Simulation summary

[SevenNet-0 (machine-learned potential)] Ge1 N8 Sn5 (Pm): arithmetic mean of the Voigt and Reuss shear moduli = 35.17 GPa, isotropic Young's modulus in the Voigt–Reuss–Hill (VRH) scheme = 94.54 GPa, isotropic Poisson ratio (VRH) = 0.344, empirically estimated Vickers hardness = 5.310 GPa, aggregate compressional wave velocity VP = 5.155 km s⁻¹, speed of sound (shear waves, polycrystal) = 2.514 km s⁻¹
[PBEsol] In2 Te5 (I4/m): arithmetic mean of the Voigt and Reuss shear moduli = 15.28 GPa, isotropic Young's modulus in the Voigt–Reuss–Hill (VRH) scheme = 36.45 GPa, elastic stiffness constant C11 = 42.58 GPa, elastic stiffness constant C12 = 3.73 GPa, elastic stiffness constant C13 = 8.41 GPa